Calculated properties

We ran r2SCAN+U on trigonal Mn2NiO6 (space group P-31m) and found that its magnetization M is 0.67 Bohr magnetons per atom.
When rhombohedral La3Rb2AsS4 (space group R-3m) is calculated with DFT-HSE06, the theoretical band gap is 1.66 eV.
We ran r2SCAN+rVV10 on tetragonal BeNi2KAs (space group I4/mmm) and found that its magnetization M is 0.12 Bohr magnetons per atom.
We ran r2SCAN+U on Ba2UTiO6 (space group I4/mmm) and found that its E_form is -3.42 eV atom⁻¹.
We ran DFT-PBE on hexagonal CoTaB (space group P-62m) and found that its compression modulus is 277 GPa.
When hexagonal YLu2B6 (space group P6/mmm) is calculated with DFT-r2SCAN, the compression modulus is 177 GPa.
We ran G0W0 with the Wannier-Mott model (from r2SCAN) on cubic antiperovskite Mg3PN and found that its lowest zero-momentum exciton energy EX (G0W0/BSE) is 2.82 eV.
We ran r2SCAN+U on monoclinic MgFe3O10P2 (space group C2) and found that its magnetization M is 0.00 Bohr magnetons per atom.